Calculated properties

compound, symmetry, system, method, remark, result
CaSrO₂, #123, -, DFT-PBE, -, calculated lowest direct band-gap energy E_dir 1.062 eV
MoVSe4, Pc, -, SCAN, -, net spin moment 0.3 μB per atom
Ir2Ni2SiGe3, Pm, +2% biaxial strain in the (001) plane, DFT-PBEsol, -, cell length a 5.528 Å; lattice parameter b 3.533 Å; c-axis lattice parameter 5.829 Å; mass per unit volume 10.91 g cm⁻³; average nearest-neighbor distance ⟨d_NN⟩ 2.378 Å; minimum first-shell coordination distance d_min of Ge 2.370 Å
Nb₄CN₃, #8, -, PBE+rVV10L, doubtful: it includes the strain energy of another functional's geometry, energy relative to the Cmm2 ordering -0.981 meV/atom
HfZrN2, P4/mmm, on the lattice of HfTiN2, DFT-PBE, -, DOS within ~0.2 eV of E_F 0.274 states/eV per atom; avg. Fermi velocity v_F 11.02 10⁵ m/s
Na5LiS6, Amm2, at 0.5 GPa, HSE06@PBE, -, calculated VBM–CBM gap 1.8 eV
LaNi₂Sn₂, #139, external pressure of 8 GPa, DFT (r2SCAN), -, DOS within ~0.2 eV of E_F 0.713 states/eV per atom
GaAl5P3As3, P3m1, -2% biaxial strain in the (0001) plane, GFN1-xTB (tight binding), -, V/N 21 Å^3/atom